DFT results

Task: estimate the PBE result for L11 PtCu (No. 166) (biaxially strained by -1% in the (0001) plane).
Answer: mean Fermi velocity 7.608 10⁵ m/s, energy relative to the unstrained cell 3.602 meV/atom and mean in-plane stress, positive in tension -4.026 GPa

Task: estimate the PBE result for Na2O (Fm-3m) (+2.4% uniaxial strain along [111]).
Answer: calculated band gap 1.82 eV